Simulation summary

| Compound | Space group | System | Theory | Elastic strain energy [meV per atom] | Average in-plane stress (σxx + σyy)/2 (tensile > 0) [GPa] |
|---|---|---|---|---|---|
| AgCuHgSnS4 | I-4, #82 | ε_biax = +0.5% in the (100) plane | vdW-DF2 | 0.139 | 0.199 |